Computed values

Hg1 Mg4 S5 (space group I4/m, #87), reaction: release_S by the RPA on a reaction (on r²SCAN's orbitals) → RPA-calculated energy change on liberating solid sulfur -0.26 eV per S atom
Li2 S3 Te1 (space group P2_1/c, #14) by the RPA on a reaction (on r²SCAN's orbitals) → RPA-calculated energy change on liberating solid sulfur 0.15 eV per S atom
Pt1 S1 (space group P4_2/mmc, #131) by the RPA on a reaction (on r²SCAN's orbitals) → RPA-calculated energy change on liberating solid sulfur 0.87 eV per S atom